Compound, System, Theory, Remark, Result
originally bare (0001) face of alpha-Al2O3 with 7.3 oxygen atoms removed per square nanometer and 2 Cl put in place of each, 1.37 nm² supercell, r2SCAN+rVV10, "a rebuilt layer, which a real surface needn't reach; from a provisional projection", "average Cl–Al ICOHP of added Cl bonded to 2 Al -4.77 eV; ICOBI bond index of the Cl–Al bonds, averaged over added Cl with Al coordination number 2 0.53"
"AlN(10-10), with one NH2 on each top Al and one H on each top N, after replacing 2.2 NH2 per nm² by Cl", 0.93 nm² supercell, r2SCAN+rVV10, from a provisional projection, "average Cl–Al ICOHP of added Cl bonded to 1 Al -6.71 eV; ICOBI bond index of the Cl–Al bonds, averaged over added Cl with Al coordination number 1 0.76"
"Cl adsorbed on clean Al(110), coverage 4.4 nm⁻²", 0.90 nm² supercell, r2SCAN+rVV10, from a provisional projection, "average Cl–Al ICOHP of added Cl bonded to 2 Al -4.01 eV; ICOBI bond index of the Cl–Al bonds, averaged over added Cl with Al coordination number 2 0.50"